DFT results

Calculations on Ge (110) covered by Mo$_3$Ga with DFT-r2SCAN yield an interface energy of 1.36 J/m².

Calculations on cubic LaP (100) deposited on hexagonal AlN (10-10) with r2SCAN+rVV10 yield a work of separation of 1.10 J/m², a shortest distance across of 2.49 Å and an interface dipole of -0.58 eV.

Calculations on Pnma Pt3Ge2(100) on C2/c SrSiO3(11-1) with r2SCAN+rVV10 (remark: this method failed a lab check: work of separation) yield a work of separation of 0.74 J/m².

Calculations on GaSb (110) covered by Hf$_2$Ni with r2SCAN with HSE06 band edges (remark: this method failed its lab check) yield an electron barrier of 0.19 eV and a hole barrier of 0.34 eV.